ωB97M-V//ωB97X-D3(BJ) gives the gas-phase reaction CoCp(CO) + B(OH)(OSiH3)2 → CoH(OB(OSiH3)2)Cp(CO) (second reactant: a molecular model of boron's hydroxyl; surface modeled: silica) an Eckart tunneling correction factor for the highest transition state on the singlet pathway at 100 °C of 2.8, an Eckart tunneling correction factor for the highest transition state on the singlet pathway at 200 °C of 1.9, an Eckart tunneling correction factor for the highest transition state on the singlet pathway at 300 °C of 1.5 and an Eckart tunneling correction factor for the highest transition state on the singlet pathway at 400 °C of 1.3.

ωB97M-V//ωB97X-D3(BJ) gives the gas-phase protolysis WCl5 + CH3OH → W(CH3O)Cl4 + HCl a κ_Eckart (highest TS, 100 °C) of 1, a κ_Eckart (highest TS, 200 °C) of 1, a κ_Eckart (highest TS, 300 °C) of 1 and a κ_Eckart (highest TS, 400 °C) of 1.